{"formula": "FHNa2", "sg": "P4/mmm, tetragonal", "case": "(110) face, 9.4 Å film", "xc": "HSE06@PBE", "EA [eV]": 0.7}